Simulation summary

The Beᵢ defect in tungsten (W) (Pm3̄n, #223) was studied in optB86b-vdW on r²SCAN geometries (remark: not checked against measurements), where its solution energy (against bulk Be) equals 3.49 eV. gaseous c-C5H10 (name: cyclopentane) was studied in binary-encounter-Bethe (BEB) theory on G0W0 levels//ωB97X-D3(BJ) (remark: not checked against measurements), where its electron energy at the peak of the ionization cross section equals 72 eV. the ruthenium-containing Σ = 3 (112)[11̄0] symmetrical tilt boundary in face-centred cubic Rh (1.41 solute atoms per nm²) was studied in GGA-PBEsol (remark: the same calculation in r2SCAN missed its lab check; the solute's site lies off the boundary plane), where its segregation energy from its most stable site in bulk Rh (negative if bound) (most stable site) equals -0.02 eV. Within rev-vdW-DF2, an ordered monolayer of the alkyne C20H38 (R-C≡CH → RCC* + ½ H2, R = octadecyl) on clean Al(111) single-crystal surface (remark: not checked against measurements; a thicker slab binds a little more weakly; a small difference, which magnifies errors) is found to have a reaction energy per added molecule (on going from 3.63 to 4.15 per nm², negative if favourable) of -2.1 eV and a reaction energy per added molecule (on going from 4.15 to 4.84 per nm², negative if favourable) of -1.4 eV. Within GGA-PBEsol, Ba/Zr co-doped CaTiO₃ perovskite (6 Ba replacing Ca and 6 Zr replacing Ti per 8 f.u.) (one quasi-random cell, stress-free, space group P1, pseudocubic axes a ≤ b ≤ c) (remark: not checked against measurements; the perovskite cell's tilts and polarity may come from its cation order) is found to have a largest deviation of a cell angle from 90° of 0.2 degrees. Within DD-r²SCAN, the V_Si–Sn_Ge pair in zinc-blende Si₀.₅Ge₀.₅ (F4̄3m, #216) (an ordered alloy, in its lowest form at each charge) (remark: not checked against measurements) is found to have a relaxation volume (charge -2, Fermi level at the valence band top) of -11.9 Å³, a relaxation volume (charge -2, Fermi level at the conduction band bottom) of -6.6 Å³, a slope of the formation energy with tensile biaxial strain in the (001) plane (charge -2, Fermi level at the valence band top) of 83 meV/%, a slope of the formation energy with tensile strain under uniaxial stress along [110] (charge -2, Fermi level at the valence band top, minimum over orientations) of -40 meV/% and a slope of the formation energy with tensile strain under uniaxial stress along [110] (charge -2, Fermi level at the valence band top, maximum over orientations) of 120 meV/%. the Si–N scission reaction between F⁻ and a water-solvated silicon nitride cluster (Si(NH₂)₃-NH₂) (2 further explicit waters, etchant at 1 mol/L, associative path) was studied in DLPNO-CCSD(T)/CBS//B3LYP-D4 plus ωB97M-V/SMD solvation (remark: this method missed its lab check; the change with temperature is unreliable; ωB97M-V's Si-N barriers are far below those from measured etch rates), where its log10 of the Eyring rate per bond in s⁻¹ (80 °C, 1 mol/L of etchant) equals 1.2. a single Bi adatom at a B step (with a triangular microfacet) of Ir(111) was studied in transition-state theory on r²SCAN+rVV10 (remark: this method missed its lab check on barriers; the program warned about an electronic state), where its rate per path of descending the step by a hop (25 °C) equals 87 s⁻¹, its rate per path of descending the step by a hop (100 °C) equals 10000 s⁻¹, its rate per path of descending the step by a hop (250 °C) equals 2.2e+06 s⁻¹ and its rate per path of descending the step by a hop (400 °C) equals 4.4e+07 s⁻¹. Within r²SCAN, diffusion of the pair of substitutional Si and a vacancy on Ni sites along the Σ7 (321)[-111] symmetric tilt grain boundary in CsCl-type NiAl (remark: not checked against measurements; a path might leave an antisite behind; the defect's lowest form includes an antisite, and might come apart) is found to have a migration barrier in the easiest direction minus the bulk's of -0.51 eV and a migration barrier in the easiest direction minus the bulk's, plus the segregation energy of -1.70 eV. Within r²SCAN, an O atom (bonded to 1 In and 2 Ga; 2.75 Å from the defect) at interstitial H (charge +1; as a hydroxyl; nearest metals In at 2.4 Å, In at 2.4 Å, In at 3.0 Å, Ga at 3.1 Å and Ga at 3.1 Å) in amorphous In-Ga-O with In:Ga = 2:1 (remark: not checked against measurements; a learned potential made the glass; without the cell's charged background, about 0.2 eV higher per unit of positive charge; with the core hole its sign may differ) is found to have an initial-state O 1s binding-energy shift (relative to its element's mean in the defect-free film) of 0.02 eV and an initial-state O 1s binding-energy shift (relative to the same atom without the defect) of -0.31 eV. The Tiᵢ defect in zinc-blende gallium arsenide (charge +1, spin 3/2, about Td symmetry, nucleus: Ti with 4 Ga at 2.63 Å and 6 As at 2.85 Å, part of the defect and with the most spin) was studied in HSE (remark: not checked against measurements), where its quadrupole coupling eQVzz/h of ⁴⁷Ti equals 0.00 MHz. Within r²SCAN+rVV10, a short-circuited Pt(111)/wurtzite Al₀.₆₇Sc₀.₃₃N(0001)/Pt(111) capacitor (8 cation planes thick, ordered alloy with zigzag chains of the rarer cation, fcc Pt strained to fit the film, single domain, with In in place of all the outermost cations at its top interface, polarized away from the top interface, at the interface that the polarization points away from) (remark: not checked against measurements; an interface reacted) is found to have a distance from the film's outermost cations to the electrode's first plane of 3.07 Å, a buckling of the electrode's first plane of 0.11 Å, a Bader charge of the nearer half of the electrode of 1.99 e/nm², a mean Bader charge of the film's outermost N of -1.19 e and a greatest height of the film's N beyond its outermost cations of 2.06 Å. Within TASK on r²SCAN+rVV10 geometries, γ-InSe (R3m) with Sn on 3.12% of the In sites (5.3×10²⁰ cm⁻³) (bulk layered crystal, periodic array of neutral dopants, site beside 3 Se and 1 In (in its layer's upper half, along z), at the undoped r2SCAN+rVV10 lattice, site symmetry m, no spin-orbit coupling) (remark: not checked against measurements; another form is close in energy, and other methods may prefer it) is found to have a computed mean energy of the majority-spin impurity band in the gap (above the valence band edge) of 0.92 eV, a computed bottom of the majority-spin impurity band in the gap (above the valence band edge) of 0.81 eV, a computed top of the majority-spin impurity band in the gap (above the valence band edge) of 0.95 eV, a filling of the majority-spin impurity band in the gap of 100 %, a share on Sn of the majority-spin impurity band in the gap of 21 % and a share on Sn's neighbors of the majority-spin impurity band in the gap of 48 %. the gas-phase ligand exchange ScCp2Cl + Al(CH3)3 → Sc(CH3)Cp2 + Al(CH3)2Cl was studied in ωB97X-D3(BJ), where its Sc-C distance (new bond in the first product) equals 2.22 Å, its Sc-C Mayer bond order (new bond in the first product) equals 1.03, its Hirshfeld charge on the Sc in the first product equals 0.47 e, its Al-Cl distance (new bond in the second product) equals 2.11 Å, its Al-Cl Mayer bond order (new bond in the second product) equals 1.14 and its Hirshfeld charge on the Al in the second product equals 0.58 e. one oxygen atom introduced into the amorphous W₂C structure (mean over cells, most stable site half filled in equilibrium with ideal triplet O2 gas) was studied in PBEsol on rescaled r²SCAN geometries (remark: not checked against measurements; a most stable site has a host atom moved to another place, and a lower one may have been missed; a learned potential made the glass), where its log10 of the gas pressure in bar (25 °C) equals -73.6, its log10 of the gas pressure in bar (100 °C) equals -56.8 and its log10 of the gas pressure in bar (400 °C) equals -27.2. An O atom (bonded to 2 In and 1 Ga; 3.18 Å from the defect) at interstitial H (charge +1; as a hydroxyl; nearest metals In at 2.4 Å, In at 2.6 Å, Ga at 2.8 Å, In at 2.8 Å and In at 3.0 Å) in amorphous In-Ga-O with In:Ga = 3:1 was studied in r²SCAN (remark: such values missed their lab check; a learned potential made the glass; includes a lasting rearrangement of the glass), where its quadrupole coupling C_Q of ¹⁷O equals 4.15 MHz and its field-gradient asymmetry η equals 0.40.